First-principles data

Task: estimate the r2SCAN+rVV10 result for FrCdCmTe3 (space group Cmcm, no. 63).
Answer: magnitude of the Cm spin magnetic moment with spin-orbit coupling 6.68 μB